crystal; symmetry; case; functional; remark; result
a bilayer of MoSSe (Se-Mo-S from the bottom) on MoSSe (S-Mo-Se from the bottom) sliding from AbA BcB to AbA CaC stacking; -; at -4% biaxial strain, sites lettered from the bottom, anions in capitals; rev-vdW-DF2; not checked against measurements; "lattice constant (fixed at the lone layer's with this strain) 3.099 Å; change in the electrostatic potential step (vacuum above minus below) 45.7 mV; switchable 2D polarization (half the magnitude of the change in the vertical dipole per area) 0.203 pC/m; 2D elastic constant C11 of one layer 171.0 N/m; 2D elastic constant C12 of one layer 35.3 N/m"
ferromagnetic Ni(111) slab with one Hf-for-Ni substitution 4.0 Å below the surface; -; -; rev-vdW-DF2; -; "height of Hf above the clean surface's top atoms -3.94 Å; displacement of Hf from the lattice site 0.07 Å; distance from Hf to the nearest Ni 2.51 Å; Bader charge of Hf 1.38 e; change in the slab's magnetic moment -3.9 μB; largest displacement of a host atom 0.16 Å"
Ge4SeS3; P-1; Ti on Ge's site, an ordered alloy, on the 2i site with 3 S neighbours at a mean 2.44 Å; HSE06 hybrid DFT; "a charge may not be stable; this method missed its lab check"; lowest stable charge -2 e
Si3H8* → SiH3SiHSiH3* + H* on Si-terminated tetragonal WSi2(112) with 9.6 preadsorbed Si atoms/nm²; -; in-plane cell area 1.24 nm²; rev-vdW-DF2; "not checked against measurements; the surface itself rearranges"; reaction energy (each species adsorbed separately) -0.89 eV
bare molybdenum (110) substrate; -; "band of the twist of NH2 bonded to two Mo (mixed with the rock of NH2 bonded to two Mo; wag of NH2 bonded to two Mo; the lower in wavenumber of 2 such; one mode per cell) at the reacting site after the step N2H4 → NH2* + NH2* (N2H4 dissociates at its N-N bond), in-plane cell area of 1.1 nm²"; r²SCAN+rVV10; "not checked against measurements; the product may have lower forms"; infrared intensity (per cell, field normal to the surface) 0.0 km/mol
monoclinic (P21/c) HfO2 with Mg on 3.12% of the cation sites, compensating vacancies on 1.56% of the O sites and uncompensated vacancies on 3.12% of the O sites; -; stress-free, one quasi-random Hf31MgO61 cell; DFT-LDA; not checked against measurements; "mean static permittivity (at fixed strain) 17.5; mean optical permittivity 5.37; lowest principal static permittivity (at fixed strain) 14.6; middle principal static permittivity (at fixed strain) 18.1; highest principal static permittivity (at fixed strain) 19.9"
reaction Rh(CH2CHCH2)2* + O* → Rh(CH2CHCH2)(CH2CHCH)* + OH* on the Rh(100) surface; -; -; r²SCAN+rVV10//rev-vdW-DF2; this method puts whole depositions too far uphill; reaction energy (each species adsorbed separately) -0.18 eV
initially clean buckled-dimer Si(100)-p(2×2) with 10.2 Cl atoms added per nm²; -; one impact of a neutral 15 eV Ar atom, normal incidence (polar angle 0°), impact parameter 0.1 Å to the highest atom (Cl), 0.10 Å to Cl 1.0 Å above the top and 1.68 Å to Si at the top, slab temperature 0 K, depths below the host's topmost atom, negative above; r²SCAN molecular dynamics; one trajectory, not a mean; "depth of the projectile (at 1.3 fs) -4.72 Å; depth of the projectile (at 8.9 fs) -4.07 Å; depth of the projectile (at 16.7 fs) -3.42 Å; depth of the projectile (at 25.3 fs) -2.79 Å; depth of the projectile (at 27.5 fs) -2.67 Å; depth of the projectile (at 66.9 fs) -2.37 Å"